DFT results

* Nb12Sb3Ta (Pmmm), titanium at the niobium position (site 3 of 5), Ti doping level: 8.33%: r2SCAN density of electronic states g(E) within roughly 0.4 eV on either side of the Fermi level 0.804 states/eV per atom
* (11-20) C3Si4Sn surface (R3m), 8.3 Å thick film: SOGGA (remark: doubtful: it includes the strain energy of another functional's geometry) surface formation energy 1.43 J/m2
* Sn2Ge4SeTe5 (Pm), neutral Sn-on-Ge antisite (next to 1 Se and 5 Te), 24-atom cell: TM calculated HOMO-LUMO gap 0.052 eV
* Sc2Ag2SnS6 (C2/m), neutral S-on-Ag antisite, 33-atom cell, from the pure elements: r²SCAN+SOC (remark: doubtful: it includes the strain energy of another functional's geometry) energy of formation 1.79 eV
* (101) Al3FeRh2 surface (P4/mmm), 8.3 Å thick film: PBEsol magnetic moment 0.16 μB per atom
* (010) Ba2O6SrTa surface (C2/m), 9.1 Å thick film: r2SCAN density of electronic states g(E) within roughly 0.2 eV on either side of the Fermi level 1.007 states/eV per atom
* (100) Cu3InSe4 surface (I-42m), 11.2 Å thick film: HISS electron work function 5.60 eV
* Ga2MgNb (P4/mmm), aluminum at the magnesium position, 1/8 substitution: HSE06 substitutional energy -0.10 eV